Computed values

adsorbate-free Ta(110), Si atom (in SiH; bonded to H, and to 4 Ta of the surface) of reacted SiH2I2 (split into SiH (on Ta), H (on Ta) and 2 × I (on Ta)), coverage 0.81 per nm² by r2SCAN on r2SCAN+rVV10 geometries (remark: other products may be lower) => Si Bader charge (ground state) -0.05 e, Bader charge of Si with the core hole (hole charge included) -0.62 e, Bader electrons gained by the adsorbate upon core-hole creation (overestimates the charge transfer) 1.24
a-SiO₂ with a low mass density, reaction Si-O + H2 → Si-H + H-O of one molecule with one Si-O bond, at one 1.61 Å bond picked as typical, with the attacked Si bonded to 4 O, and the leaving O to 2 Si at an angle of 146° to the bond by rev-vdW-DF2 on r2SCAN+rVV10 geometries (remark: not checked against measurements; the glass is a bond-switching model) => encounter complex energy relative to the infinitely separated molecule and glass -0.09 eV
4H-silicon carbide, Al_Si–Be_Si pair, 4H polytype, charge 0, spin 1/2, on the hexagonal site of Si and the quasi-cubic site of Si, about Cs symmetry, nucleus: Si with 4 C at 1.87 to 1.90 Å, 1.87 Å from the atom with the most spin, mean of 2 alike, the higher in isotropic coupling's size of 2 such by HSE06 hybrid DFT (remark: the ground state is unsure; may be spin-contaminated) => atomic spin population (Voronoi partitioning) 0.001 electrons, local s-channel spin population (PAW-sphere projection) -0.002 electrons, net p-electron spin within the atom's projector augmented-wave sphere -0.005 electrons, d-orbital spin population in the atom's PAW sphere 0.006 electrons
SiH₄* → SiH₃* + H* on Cl-precovered, Si-terminated tetragonal MoSi₂(112) (4.8 Cl/nm²), 1.24 nm² cell by harmonic transition-state theory on optB88-vdW//rev-vdW-DF2 (remark: the same calculation in rev-vdW-DF2 missed its lab check on clean surfaces' barriers; the saddle has no imaginary mode on a rigid slab) => log10(k1/s⁻¹), forward step, T = 200 °C 7.1, log10(k1/s⁻¹), forward step, T = 300 °C 7.7, log10(k1/s⁻¹), forward step, T = 400 °C 8.2
the aqueous equilibrium [La(H2PO4)(H2O)8]²⁺ + H2PO4⁻ ⇌ [La(H2PO4)2(H2O)7]⁺ + H2O, ligand, in any protonation state: phosphate by PBE0-D3(BJ)/SMD//B3LYP-D4 with no outer waters (remark: the same calculation in ωB97M-V/SMD missed its lab check; the method's mean absolute error on like measurements is 10.0 log units) => log10 K_assoc at T = 25 °C 6.2
Ti(0001) bearing 0.8 terrace Br per nm², etch step *Ti + *Br → TiBr(g) (the Ti is an adatom, and takes Br from the terrace), 1.19 nm² cell by r2SCAN+rVV10 (remark: not checked against measurements; r2SCAN+rVV10's magnetism here may be an artefact) => reaction energy excluding product desorption -0.03 eV
AlClF on Al-terminated Ni₂Al₃(101̄1) by r2SCAN+rVV10//rev-vdW-DF2 (remark: the same calculation in rev-vdW-DF2 missed its lab check) => E_form using solid Al and HCl, HF and H₂ gases as references -3.73 eV
ruthenium aluminide in Pm3̄m, Bi diffusing by the vacancy mechanism, on Ru's site, paired with a vacancy of Ru, rich limits set by the pure elements or spontaneous vacancies, ignoring other compounds by optB86b-vdW on r2SCAN geometries (remark: the same calculation in r2SCAN missed its lab check; may not be converged with the cell's size; an upper bound; diffusion in real samples may be far faster) => activation energy for diffusion including vacancy formation in the ruthenium-rich limit 3.79 eV, activation energy for diffusion including vacancy formation in the aluminum-rich limit 2.53 eV